Computed values

We ran LDA on WAlO4 (space group Cmmm) (-2% biaxial strain in the (001) plane) and found that its N(E) within ~0.2 eV of EF is 0.218 states/eV per atom, its energy relative to the unstrained structure is 13.93 meV atom⁻¹ and its average in-plane normal stress (+ tensile, − compressive) is -11.25 GPa. When tetragonal PrRuSi (space group P4/nmm) (keeping the PrCoSi lattice) is calculated with r2SCAN (remark: 4f levels left out), the calculated band gap is 0.00 eV.